Formula & Space group & Case & Theory & Remark & Result \\
\hline
CoNi$_2$ & Immm, No. 71 & - & r²SCAN & doubtful: it includes the strain energy of another functional's geometry & formation energy -0.02 eV/atom \\
Zr$_2$PtNiGe$_4$ & Pm, No. 6 & Ga replacing Ge (next to 2 Ni and 1 Pt), 1 in 16 & HSE & doubtful: it includes the strain energy of another functional's geometry & substitution energy -0.27 eV \\